{"compound": "TaW3C2N2", "space_group": "P3m1", "method": "HSE06", "calculated band gap [eV]": 0.00}